LAK on r²SCAN geometries gives an O atom (bonded to 1 In, 2 Ga and 1 Zn at 1.87 to 2.40 Å) in a-InGaZnO4 (low density, 5.53 g/cc) (no defects, quench #8) (remark: such values missed their lab check; a learned potential made the glass) a ¹⁷O QCC (C_Q) of 3.21 MHz. HSE06-D3(BJ)//r²SCAN+rVV10 with a ωB97M-V cluster correction gives the etch step (*Ge)2(*GeH)Si(OH) + H2O(g) → (*Ge)2Si(OH)2 + *GeH2 (H2O breaking the Si-Ge dimer bond) on Si0.5Ge0.5(100)-(2×1), with one H on each dimer atom (at the Si that starts bonded to O at 1.66, Ge at 2.39, Ge at 2.39 and Ge at 2.46 Å, whose 2.46 Å bond breaks, 1.22 nm² cell) (remark: r2SCAN+rVV10 missed its lab check on barriers; one random arrangement of the alloy) an activation energy from the adsorbed state of 1.21 eV, a TS energy relative to isolated reactants of 0.78 eV and a backward activation energy Ea,b of 1.82 eV. ωB97M-V/SMD//B3LYP-D4 gives the aqueous cleavage of the Si-N bond of Si(NH2)2(OH)-N(SiH3)2 (a cluster model of silicon nitride) by HF2⁻ (3 further explicit waters, etchant at 1 mol/L, associative path) (remark: this method missed its lab check; in ωB97M-V/SMD it lies below a neighboring minimum, so is no barrier from that side) a G_rel of the 2nd TS (2 H transfers, T = 25 °C, zero at isolated reactants) of 24.1 kJ mol⁻¹. optB88-vdW//rev-vdW-DF2 predicts that the reaction Rh(cyclo[CH2CH2CHCHCH2CHCHCH])(acac)* → Rh(acac)* + cyclo[CH2CH2CHCHCH2CHCHCH]* on Rh(111) (acac: acetylacetonate) (remark: the same calculation in rev-vdW-DF2 missed its lab check; the path may rise further; only an estimate, as no saddle converged) has a forward barrier Ea,fwd, referenced to the adsorbed reactant of 1.57 eV. DFT (r2SCAN) predicts that cubic W [Im-3m] (under [100] uniaxial tensile stress) has a minimum eigenvalue of the acoustic tensor at 12.5% tensile strain of 29.8 GPa. RPBE on rescaled rev-vdW-DF2 geometries gives subsurface H_i below the stepped Mo(321) surface (H coverage 14.4 atoms/nm² (8 per cell), most weakly bound atom at its most stable subsurface site within 2.15 Å of the surface, the rest staying adsorbed) (remark: the same calculation in rev-vdW-DF2 missed its lab check on pure metals) a ΔE relative to on-surface H of 0.80 eV. HSE06+rVV10 on r²SCAN+rVV10 geometries predicts that one Fe atom on a free-standing 1H-MoSe2 monolayer with a top-bottom Se vacancy pair at the closest possible separation (remark: not checked against measurements; assumes that the spin changes freely; leaving the opening costs more) has a ΔE‡ for passage through the sheet, relative to the landing site of 1.78 eV. DFT (r2SCAN) gives an unsupported Ø 0.47 nm nanowire with [010] axial orientation, made of orthorhombic RhSi [Pnma] (4-atom Rh2Si2 repeat unit) (remark: this method missed its lab check on elements' work functions) a WF of 3.60 eV. DFT (PBEsol) gives a palladium interstitial defect in diamond (C) (at the energy minimum of the migration path) (remark: the same calculation in r2SCAN missed its lab check) an Ω_rel at q = 0 of 22.8 Å^3. RPBE//rev-vdW-DF2 predicts that Ru(PF3)5 on N/Ru(0001) at an N precoverage of 3.8 atoms/nm² (1.59 nm² surface supercell) (remark: the same calculation in rev-vdW-DF2 missed its lab check on clean surfaces) has an energy of adsorption (negative = exothermic) of 0.41 eV and an adsorption energy penalty vs. the clean surface (positive = weaker binding) of -0.01 eV. rev-vdW-DF2 gives the reaction Ni(CH2CHCH2)Cp(g) + 2 SiH3CH3(g) → NiSi2(s) + 5 C2H2(g) + 6 H2(g) (remark: this method missed its lab check, putting depositions too far uphill) a ΔE_elec of reaction of 10.79 eV, a Gibbs free energy of reaction at 200 °C and 1 bar partial pressure of each gas of 4.65 eV, a Gibbs free energy of reaction at 300 °C and 1 bar partial pressure of each gas of 3.59 eV and a Gibbs free energy of reaction at 400 °C and 1 bar partial pressure of each gas of 2.51 eV. r²SCAN on r²SCAN+rVV10 geometries gives a slab model of the orthorhombic Pbcn ZrO2 (101) surface (free-standing, 12 cation layers) (indices defined for lattice constants 5.0, 5.6, 5.2 Å, nothing adsorbed) (remark: not checked against measurements) an E(parent bulk) − E(monoclinic P21/c bulk) of 125.9 meV per cation. hybrid DFT (HSE06) gives substitutional arsenic on the hafnium site in monoclinic HfO2 (ground-state configuration in each charge state) (remark: not checked against measurements) a ΔE_form at ε_vol = -1.5% (hydrostatic), q = +1, EF at VBM of -84 meV, a ΔE_form at ε_vol = +1.5% (hydrostatic), q = +1, EF at VBM of 69 meV, a ΔE_form (-2% biaxial strain, (001) plane, q = +1, EF at VBM) of -606 meV, a ΔE_form (+2% biaxial strain, (001) plane, q = +1, EF at VBM) of 363 meV, a formation energy relative to the unstrained crystal at -1% strain under [100] uniaxial stress, charge +1, Fermi energy at the valence band edge of -73 meV and a formation energy relative to the unstrained crystal at +1% strain under [100] uniaxial stress, charge +1, Fermi energy at the valence band edge of 72 meV. r²SCAN+rVV10 predicts that Sb-doped wurtzite AlN with Sb on 4.17% of cation sites (0 GPa, Al46Sb2N48 quasirandom supercell, single configuration) has a vL along c at constant D of 10.37 km/s. RPBE//r²SCAN+rVV10 predicts that the etch step (*C)3Si(OH) + HF(g) → (*C)3SiF + H2O(g) (HF replacing OH) on 4H-SiC(0001) with all surface Si atoms passivated by one OH each (0.98 nm² supercell) (remark: not checked against measurements; on the hexagonally stacked one of this polytype's two terraces) has an adsorption energy ΔE_ads of the unreacted species (more negative = more strongly bound) of -0.18 eV, an E(separated products) − E(separated reactants) of -0.29 eV, a reaction energy ΔEr (free reactants to adsorbed products, desorption excluded) of -0.38 eV and a desorption energy E_des of the volatile product of 0.09 eV. DFT (r2SCAN) predicts that an O atom (bonded to 4 Zn; 3.73 Å from the defect) at an O vacancy (charge 0; the missing O was bonded to 1 In and 3 Zn; nearest metals In at 1.3 Å, Zn at 1.7 Å, Zn at 2.4 Å, Zn at 2.6 Å and Zn at 3.5 Å) in amorphous InZnO_x (In/Zn = 1/2) (remark: not checked against measurements; a learned potential made the glass; with the core hole its sign may differ) has an O 1s BE shift (initial state only) vs. mean O BE of the defect-free film of 0.41 eV and an initial-state O 1s core-level shift (CLS) from the same atom's binding energy in the pristine structure of -0.02 eV.